We ran vdW-DF on a platinum-for-magnesium substitution (6-fold site) in tetragonal dimagnesium titanate (1 of 8 replaced) (remark: doubtful: it includes the strain energy of another functional's geometry) and found that its substitution energy is 6.95 eV. We ran r²SCAN+rVV10 on a zinc-for-aluminum substitution (11-fold site) in Al3Pt2 [P-3m1] (1 of 27 replaced) (remark: doubtful) and found that its substitution energy is 0.90 eV.